Calculated properties

Cs$_{5}$AgI$_{4}$ (I4/mmm) | PBEsol+D3(BJ) | formation energy: -1.41 eV per atom
TaNb$_{2}$CN$_{2}$ (Amm2) | optB88-vdW (remark: doubtful: it includes the strain energy of another functional's geometry) | formation energy: -1.03 eV per atom
Au4Ag (I4/mmm) | TM | formation energy: -0.02 eV per atom
Ge$_{2}$Si$_{5}$C (Cmm2) | WC (remark: doubtful: it includes the strain energy of another functional's geometry) | formation energy: 0.24 eV per atom
Cu$_{6}$SnMoSe$_{4}$S$_{4}$ (Imm2) | PET-MAD-S 1.6 (machine-learned potential) | formation energy: -0.44 eV per atom
CdFe$_{2}$SiP (I4mm) | MACE-MPA-0 (machine-learned potential) | formation energy: -0.23 eV per atom
KSbO2 (C2/c) | DFT (PBEsol) | formation energy: -1.55 eV per atom
CaBi$_{2}$O$_{6}$ (P$\bar{3}$1m) | DFT (PBEsol) | formation energy: -1.41 eV per atom